* In2IrHf6 [#189]: r2SCAN meta-GGA shear modulus G 55.4 GPa, modulus of elasticity 144 GPa, Poisson's ratio (μ) 0.30, crystal density 12.9 g/cm3, bulk modulus −V(∂P/∂V) 123 GPa, universal anisotropy factor A_U 0.54
* Ru4Cu3NdO12 [#204]: r2SCAN meta-GGA bulk modulus K 237 GPa
* monoclinic TmO2H: r2SCAN meta-GGA m*_h,a 0.80 mₑ, hole eff. mass (b direction) 1.4 mₑ, hole effective mass m_h* normal to the (001) plane 24 mₑ
* Zn3MoHf4 [#123]: r2SCAN meta-GGA reflectance at 450 nm 48 %, reflectance at 550 nm 52 %, reflectance at 633 nm 52 %, reflectance at 650 nm 52 %